Computed values

At the r²SCAN level, S substituting for Se (site 2 of 10) in a sheet of Hf3ZrTiSe10 (1 in 20) shows a lattice constant a of 3.741 Å, a lattice constant b of 16.27 Å, a height between the outermost atoms of 3.221 Å, a mean distance from the doped site to its 3 nearest neighbours of 2.502 Å and a change in area per atom of -0.375 %.

At the HSE06 level, intermetallic Sr5Ca (No. 189) shows a formation energy of 0.01 eV/atom.

At the r²SCAN+SOC level, a (110) slab of intermetallic V2MoPd (No. 123) (6.5 Å film) shows a density of states within about 0.2 eV of the Fermi level of 0.947 states/eV per atom.

At the r²SCAN level, a (10-10) slab of NiAs-type cobalt monosulfide (No. 194) (5.7 Å film) shows a density of states within about 0.2 eV of the Fermi level of 0.960 states/eV per atom.

At the r²SCAN level, PbGe3Sn8S8Te2Se2 (Cm) shows a volume of 27.3 Å³/atom.

At the r²SCAN+SOC level, scandium platinum germanide (ScPtGe) (No. 62) shows a density of states within about 0.4 eV of the Fermi level of 0.379 states/eV per atom.

According to HSE12s, the (100) surface of SrMgGaGe2 (I-4m2) (8.6 Å film) (remark: doubtful: it includes the strain energy of another functional's geometry) has a surface energy of 0.78 J/m2.

At the PBEsol level, the point defect Ta_Nb^× in intermetallic TiTaNb2Co8 (No. 115) (24-atom cell) shows a density of states within about 0.4 eV of the Fermi level of 1.436 states/eV per atom, a spin polarisation near the Fermi level of -8.42 %, a net spin moment of the cell of 4.578 μB and a largest spin moment on one atom of 0.325 μB.

According to SCAN+rVV10, molybdenum vanadium sulfide (MoVS4) (No. 8) has a formation energy of -1.02 eV/atom.

According to r²SCAN, a neutral La vacancy in LaYGa2Al2 (P-3m1) (24-atom cell) has a mean outward shift of the defect site's first shell of neighbours of 0.042 Å and a largest shift of a host atom of 0.132 Å.

According to r²SCAN+D3(BJ), the point defect V_Se^× (site 4 of 4) in tantalum platinum selenide (TaPt3Se8) (No. 164) (36-atom cell) has a mean outward shift of the defect site's first shell of neighbours of -0.029 Å and a largest shift of a host atom of 0.378 Å.

According to HSE06, the point defect Ir_Co in intermetallic WCo (No. 194) (1 in 18) has a density of states within about 0.4 eV of the Fermi level of 0.549 states/eV per atom.

At the PBEsol level, intermetallic V5Mo4Rh (No. 123) shows a calculated band gap of 0.00 eV.

According to HSE06, the point defect P_As (site 1 of 3) in zirconium copper arsenide (Zr2CuAs4) (No. 115) (1 in 16) has a density of states within about 0.4 eV of the Fermi level of 0.185 states/eV per atom.

At the PBEsol level, the (11-20) surface of Y2ScAlO6 (R-3) (5.5 Å film) shows an ionization potential of 6.08 eV.

According to PBEsol, a (110) slab of full-Heusler AuBiSr2 (13.9 Å film) has a work function of 2.72 eV.